When carbon-doped hBN (C replacing B at (0,0), (1,0), (2,0) and N at (-1,-1), (0,0), (1,-1)) subjected to (−1, −1)% strain is calculated with HSE06, the ZPL is 1.942 eV, the total HR factor (S) is 2.53, the Stark dipole moment is 16.9 D and the E(triplet) − E(ground state) is 1.41 eV.
When OV⁰ in 3C-SiC at (0, 0, −2)% strain is calculated with ΔSCF r²SCAN, the ZPL is 1.136 eV.